Calculated properties

Calculations on a neutral vacant Sn site (site 2 of 4) in Sn₄Si₄CGe₇ (Pm, No. 6) (32-atom host supercell, chemical potentials taken from the elemental phases) with HSE06 (remark: doubtful: it includes the strain energy of another functional's geometry) yield an E_f of 2.44 eV.

Calculations on a neutral Al-on-Cu antisite in RuCuAl4 (P4/mmm) (under +0.75% of biaxial strain in the (001) plane, 24-atom cell, from the pure elements) with MS2 (remark: doubtful: it includes the strain energy of another functional's geometry) yield an E_f of 0.75 eV.

Calculations on neutral antisite Ga on the Al sublattice (site 1 of 3) in In₂Ga₂Al₃N₇ (Cm, No. 8) (28-atom host supercell, chemical potentials taken from the elemental phases) with PBEsol (remark: doubtful: the cell isn't fully relaxed) yield an E_f of 1.82 eV.

Calculations on a neutral vacant I site (site 2 of 2) in K₂ScTlI₆ (R3, No. 146) (30-atom host supercell, chemical potentials taken from the elemental phases) with PBEsol yield an E_f of 2.50 eV.

Calculations on neutral antisite Y on the Sr sublattice in SrLaY₂Co (P4/mmm, No. 123) (30-atom host supercell, chemical potentials taken from the elemental phases) with r²SCAN yield an E_f of 0.05 eV.

Calculations on a neutral vacant Si site (next to 3 Mo, 6 Si, 2 Ti and 1 Zr) in ordered Zr₀.₅Ti₀.₅MoSi₂ (Pmm2, No. 25) (32-atom host supercell, chemical potentials taken from the elemental phases) with r²SCAN yield an E_f of 2.37 eV.

With PBEsol, we obtain for a neutral H interstitial defect in RhPt₂ (I4/mmm, No. 139) (Pt-rich case, periodic cell with 27 atoms) an E_f of 0.48 eV.

With vdW-DF3-opt1, we obtain for a neutral vacant vanadium site (site 2 of 7) in V₁₃Pd₃ (Amm2, No. 38) (V-rich case, periodic cell with 32 atoms) (remark: doubtful: it includes the strain energy of another functional's geometry) an E_f of 2.30 eV.

With r²SCAN, we obtain for a neutral vacant La site in La₂NiZnO₆ (C2/m, No. 12) (40-atom host supercell, chemical potentials taken from the elemental phases) an E_f of 13.58 eV.

With LDA, we obtain for a neutral Te interstitial in ordered PbSe₀.₇₅Te₀.₂₅ (I4/mmm, No. 139) (32-atom host supercell, chemical potentials taken from the elemental phases) (remark: doubtful: it includes the strain energy of another functional's geometry) an E_f of 1.28 eV.

With rVV10, we obtain for neutral antisite vanadium on the Nb sublattice (site 2 of 2) in Nb₂WVS₈ (Pmm2, No. 25) (24-atom host supercell, chemical potentials taken from the elemental phases) an E_f of 0.47 eV.

Calculations on a neutral vacant Cl site (site 1 of 2) in Na₂ScAgCl₆ (R3, No. 146) (30-atom host supercell, chemical potentials taken from the elemental phases) with PET-OMat-S+D3(BJ) (machine-learned potential) yield an E_f of 3.90 eV.